RPBE molecular dynamics gives one impact of a neutral 25 eV He atom on bare W(100) slab (at normal incidence, lateral offsets 1.86 Å and 1.99 Å from two W atoms at the top, surface at 0 K) (remark: not checked against measurements; the slab relaxed to another structure in this functional; one trajectory, not a mean) a kinetic energy of the transmitted He of 10.68 eV and a share of its energy that the transmitted He keeps of 42.7 %.